Cs6OTe2 [Fm-3m] / N12 / static dielectric constant κ: 13